CeAuSb2 (space group P4/nmm), 121Sb Mössbauer spectrum
functional: r2SCAN+rVV10
mean IS (vs. InSb): -0.43 mm/s

AuSbOS (space group P21), 121Sb Mössbauer spectrum
functional: r2SCAN meta-GGA
mean IS (vs. InSb): -3.87 mm/s

Fr4Sb2Se5 (space group Cm), 121Sb Mössbauer spectrum
functional: r2SCAN+rVV10
mean IS (vs. InSb): -2.43 mm/s

Cs5Sb8 (space group P21/c), 121Sb Mössbauer spectrum
functional: r2SCAN+rVV10
mean IS (vs. InSb): -1.00 mm/s

Pd3SnSb2 (space group P21/m), 121Sb Mössbauer spectrum
functional: r2SCAN meta-GGA
mean IS (vs. InSb): -0.70 mm/s

InSbSe (space group Cm), 121Sb Mössbauer spectrum
functional: r2SCAN+rVV10
mean IS (vs. InSb): -1.91 mm/s

Mg2VPt3Sb3 (space group Cc), 121Sb Mössbauer spectrum
functional: r2SCAN meta-GGA
mean IS (vs. InSb): 1.94 mm/s

La2Ni4AgSb3 (space group P-4m2), 121Sb Mössbauer spectrum
functional: r2SCAN meta-GGA
mean IS (vs. InSb): 2.11 mm/s